First-principles data

At the DFT (PBEsol) level, Lu2PdAg in P4/mmm, No. 123 shows an atomic volume of 20 A^3/atom.

At the PBEsol+D3(BJ)-ATM level, NaAlAsH in P63mc, No. 186 (remark: without LO-TO splitting) shows a highest optical phonon frequency at Γ of 1638 1/cm.